## Ca5In2Sb6 (space group Pbam)
the study of doping limits (r²SCAN+rVV10, against HSE06's band edges) results
n-type doping limit below the conduction-band bottom: -0.32 eV
p-type doping limit above the valence-band top: -0.57 eV

## BeCdSi2As4 (space group I-4)
the study of doping limits (r²SCAN, against HSE06's band edges) results
n-type doping limit below the conduction-band bottom: 0.523 eV
p-type doping limit above the valence-band top: 0.10 eV

## AlSiP3 (space group Pnma)
the study of doping limits (r²SCAN+rVV10, against HSE06's band edges) results
n-type doping limit below the conduction-band bottom: -0.37 eV
p-type doping limit above the valence-band top: -0.14 eV

## Cu8GeSe6 (space group Pmn21)
the study of doping limits (r²SCAN, against HSE06's band edges) results
n-type doping limit below the conduction-band bottom: 0.61 eV

## MgZn2Te2S (space group Imm2)
the study of doping limits (r²SCAN+rVV10, against HSE06's band edges) results
n-type doping limit below the conduction-band bottom: 0.42 eV
p-type doping limit above the valence-band top: -0.44 eV

## BaMg2O3 (space group P-3m1)
the study of doping limits (r²SCAN, against HSE06's band edges) results
n-type doping limit below the conduction-band bottom: 0.70 eV
p-type doping limit above the valence-band top: 0.54 eV

## Sr2Ca(PO4)2 (space group R-3m)
the study of doping limits (r²SCAN, against HSE06's band edges) results
n-type doping limit below the conduction-band bottom: 2.71 eV
p-type doping limit above the valence-band top: 1.33 eV

## Zn2Sn2SbP3 (space group C2)
the study of doping limits (r²SCAN, against HSE06's band edges) results
n-type doping limit below the conduction-band bottom: 0.13 eV
p-type doping limit above the valence-band top: -0.19 eV

## zinc telluride
the study of doping limits (r²SCAN, against HSE06's band edges) results
n-type doping limit below the conduction-band bottom: 0.37 eV
p-type doping limit above the valence-band top: -0.57 eV
lower doping limit: -0.57 eV

## wurtzstannite copper zinc silicon selenide
the study of doping limits (r²SCAN, against HSE06's band edges) results
n-type doping limit below the conduction-band bottom: 1.05 eV
p-type doping limit above the valence-band top: 0.03 eV

## In2GeTe (space group I-42d)
the study of doping limits (r²SCAN+rVV10, against HSE06's band edges) results
n-type doping limit below the conduction-band bottom: -0.40 eV
p-type doping limit above the valence-band top: 0.15 eV

## Na3AlSe3 (space group P21/c)
the study of doping limits (r²SCAN+rVV10, against HSE06's band edges) results
n-type doping limit below the conduction-band bottom: 0.45 eV
p-type doping limit above the valence-band top: 0.45 eV
higher doping limit: 0.45 eV

## Ag2In2GeSe6 (space group Cc)
the study of doping limits (r²SCAN+rVV10, against HSE06's band edges) results
n-type doping limit below the conduction-band bottom: -0.01 eV
p-type doping limit above the valence-band top: 0.34 eV

## BaAg2SnS4 (space group I222)
the study of doping limits (r²SCAN, against HSE06's band edges) results
n-type doping limit below the conduction-band bottom: 0.70 eV
p-type doping limit above the valence-band top: -1.00 eV
higher doping limit: 0.70 eV

## MgCd4S5 (space group I-4m2)
the study of doping limits (r²SCAN+rVV10, against HSE06's band edges) results
n-type doping limit below the conduction-band bottom: -0.66 eV
p-type doping limit above the valence-band top: 0.13 eV

## Ruddlesden–Popper Sr3Ti2O7
the study of doping limits (r²SCAN, against HSE06's band edges) results
n-type doping limit below the conduction-band bottom: -1.34 eV
p-type doping limit above the valence-band top: 1.29 eV
lower doping limit: -1.34 eV